Computed values

Task: estimate the hybrid DFT (HSE06) result for Ba2Mg4InGa3 [P-4m2].
Answer: density of states within about 0.4 eV of the Fermi energy 0.526 states/eV per atom

Q: What does MVS give for a neutral Yb vacancy in YbCuSb [P63/mmc] (24-atom cell) (remark: doubtful)?
A: The density of states within about 0.4 eV of the Fermi energy is 0.343 states/eV per atom.

Q: What does MGGAC give for Ni$_{2}$InTiO$_{6}$ [R3]?
A: The density of states within about 0.4 eV of the Fermi energy is 0.202 states/eV per atom, the spin polarization P close to the Fermi level is 99.95 % and the largest on-site spin moment is 1.434 μB.

Task: estimate the HSEsol+SOC result for HfZr4Se7Te3 [P3m1] (remark: doubtful: the average over energy may be far from the value at the Fermi level itself, and can even change the other way).
Answer: density of states within about 0.4 eV of the Fermi energy 0.169 states/eV per atom

Q: What does vdW-DF-cx give for a neutral Ta vacancy (site 2 of 3) in Ta5Nb6Pd [Immm] (24-atom cell)?
A: The density of states within about 0.4 eV of the Fermi energy is 1.071 states/eV per atom.

Task: estimate the optB88-vdW result for a neutral N interstitial in HfPd9Bi2 [P4/mmm] (24-atom cell).
Answer: density of states within about 0.4 eV of the Fermi energy 0.514 states/eV per atom

Task: estimate the r²SCAN+D3(BJ)+SOC result for ZnWNb$_{14}$ [P4/mmm].
Answer: density of states within about 0.4 eV of the Fermi energy 1.031 states/eV per atom

Q: What does r²SCAN+SOC give for Hf4ZnInC2 [P-6m2]?
A: The density of states within about 0.4 eV of the Fermi energy is 0.438 states/eV per atom.

Task: estimate the OFR2 result for the point defect Zn$_\text{Ni}$ in Ni$_{3}$Si [Pm$\bar{3}$m] (substituted fraction x = 1/24).
Answer: density of states within about 0.4 eV of the Fermi energy 0.494 states/eV per atom

Q: What does DFT (PBEsol) give for the point defect v$_\text{C}^{×}$ (next to 5 Hf and 1 Zr) in ZrHfCN [P4mm] (calculated in a cell of 48 atoms)?
A: The density of states within about 0.4 eV of the Fermi energy is 0.253 states/eV per atom.

Task: estimate the DFT (PBEsol) result for CrTa$_{12}$ [R$\bar{3}$m].
Answer: density of states within about 0.4 eV of the Fermi energy 0.822 states/eV per atom

Task: estimate the DFT (r2SCAN) result for the point defect Pt$_\text{Ir}$ in L10 IrV [P4/mmm] (substituted fraction x = 1/16).
Answer: density of states within about 0.4 eV of the Fermi energy 0.978 states/eV per atom

Task: estimate the DFT (LDA) result for the point defect H$_\text{i}^{×}$ in GaPd$_{14}$Mn [P4/mmm] (calculated in a cell of 32 atoms).
Answer: density of states within about 0.4 eV of the Fermi energy 1.178 states/eV per atom, spin polarization P close to the Fermi level 4.30 %, net magnetic moment of the simulation cell (spin only) 9.905 μB and largest on-site spin moment 3.717 μB

Task: estimate the r²SCAN+SOC result for FeHfB$_{4}$ [Cmmm].
Answer: density of states within about 0.4 eV of the Fermi energy 0.308 states/eV per atom

Task: estimate the hybrid DFT (HSE06) result for the point defect Al$_\text{Cu}^{×}$ in Al$_{2}$CuCo [Fm$\bar{3}$m] (calculated in a cell of 32 atoms).
Answer: density of states within about 0.4 eV of the Fermi energy 0.357 states/eV per atom

Task: estimate the DFT (r2SCAN) result for 1T'-TaTe$_{2}$ [C2/m] (remark: doubtful: a reported test of magnetic order or of stability may not show what is said of it).
Answer: density of states within about 0.4 eV of the Fermi energy 0.375 states/eV per atom

Q: What does r²SCAN+D3(BJ)-ATM give for In$_{2}$Pt$_{8}$P [Cmmm]?
A: The density of states within about 0.4 eV of the Fermi energy is 0.437 states/eV per atom.

Q: What does HSEsol+SOC give for Ba3Ti2MoO9 [P-3m1] (remark: doubtful: the run may have ended in a false, metastable or unconverged electronic or spin state)?
A: The density of states within about 0.4 eV of the Fermi energy is 0.166 states/eV per atom.

Task: estimate the r²SCAN+SOC result for the point defect In$_\text{Mg}$ in Pt$_{9}$YMg$_{2}$ [P4/mmm] (substituted fraction x = 1/4).
Answer: density of states within about 0.4 eV of the Fermi energy 0.721 states/eV per atom

Q: What does hybrid DFT (HSE06) give for Cu substituting for Pt (next to 4 Ge, 3 Pd and 3 Pt) in PdPt2NiGe2 [P3m1] (1 in 12)?
A: The density of states within about 0.4 eV of the Fermi energy is 0.254 states/eV per atom.

Task: estimate the DFT (PBEsol) result for the point defect La$_\text{Sr}$ (14-fold site) in Ga$_{5}$InSr$_{3}$Ba$_{2}$ [P$\bar{6}$m2] (substituted fraction x = 1/12).
Answer: density of states within about 0.4 eV of the Fermi energy 0.583 states/eV per atom

Q: What does DFT (r2SCAN) give for the point defect Se$_\text{Te}$ (site 3 of 3) in SnHfS$_{2}$Te$_{2}$ [Cm] (substituted fraction x = 1/12)?
A: The density of states within about 0.4 eV of the Fermi energy is 0.248 states/eV per atom.

Task: estimate the HSE06+D3(BJ) result for TiMo3S7Se [Pm].
Answer: density of states within about 0.4 eV of the Fermi energy 0.179 states/eV per atom

Q: What does hybrid DFT (HSE06) give for CuAg$_{4}$Li [Amm2]?
A: The density of states within about 0.4 eV of the Fermi energy is 0.247 states/eV per atom.